compound  symmetry  system  method  remark  ionization potential (IP) [eV]  measured
CdZnSe2  R3m  (11-20) surface, 6.2 Å film  PBEsol  -  5.66  -
aluminum orthotantalate  C2/m  (001)-oriented surface, 18.4 Å thin film  r²SCAN+D3(BJ)-ATM  -  7.17  -
HfZrO4  I41/a  (110) surface, 3.6 Å film  RPBE  -  5.93  -
Hf2SnS5O  -  2D sheet  HSE06@PBE  doubtful  6.82  -
C  Fd-3m  (111) surface, 8.2 Å film, hydrogen-capped  HSE06@PBE  -  4.27  -
Ga5PAs4  R3m  (11-20)-oriented surface, 6.0 Å thin film  PBEsol  -  5.08  -
Zr3TiSe8  Pmm2  sheet, 2 layers  r2SCAN  doubtful  6.11  -
indium monoantimonide  -  (110) surface slab, approximately 14 Å thick, with As on the outermost Sb sites  LDA  -  4.77  -
CaCdF4  R-3m  (11-20) surface, 5.7 Å film  PBE+D4  -  6.76  -
periclase (magnesium monoxide)  -  (110)-oriented surface, 4.5 Å thin film  HSE06@PBE  -  5.74  MgO (Fm-3m): ionisation energy 9.1 eV (UPS)
beta-mercury(II) sulfide  F-43m  (110)-oriented surface, 4.2 Å thin film  r2SCAN  -  5.75  HgS (phase not stated): ionisation energy 5.9 eV (photoelectric threshold)
MgV2O6  C2/m  (010) surface, 5.2 Å film  PBE  -  7.62  -
InGa3S4  -  2D sheet  PBEsol  doubtful  6.37  -
rock-salt AgCl  Fm-3m  (001) surface, 10.9 Å film  HSE06@PBE  -  6.72  AgCl (Fm-3m): ionisation energy 6 eV (photoemission threshold)
berndtite (stannic sulfide)  P-3m1  2D sheet, number of layers: 1  PBE+D3(BJ)  -  6.77  SnS2 (P-3m1): ionisation energy 6.44 eV (single crystal, 300 K, slight surface contamination, possible band bending, XPS)
HfSSe  P3m1  sheet, 1 layer  LDA  doubtful  5.78  -
Sn2Ge2SSe3  Pm  2D sheet, 2 monolayers  LDA  doubtful  5.02  -
SnBiSbTe4  R3m  sheet, 1 layer  r2SCAN  doubtful  5.07  -
Mg3ZnO4  R-3m  (11-20)-oriented surface, 4.5 Å thin film  PBE  -  4.34  -
Hf3S5Se  Cm  2D sheet, number of layers: 1  vdW-DF-cx  doubtful  6.14  -
Al5GaN6  P31m  (10-10)-oriented surface, 14.1 Å thin film  LDA  -  6.10  -
aluminium arsenide  -  (10-10) surface slab, approximately 14 Å thick, with Sb on the outermost As sites  LDA  -  4.63  -
Y2Te2S  -  neutral sulfur on the tellurium site (S_Te) in a sheet, 35-atom host supercell  HSE06@PBE  -  6.20  -
AlGaCl6  -  lead substituting for gallium (Pb_Ga) in a sheet, on 1 of 4 sublattice sites  PBE+D3  -  6.69  -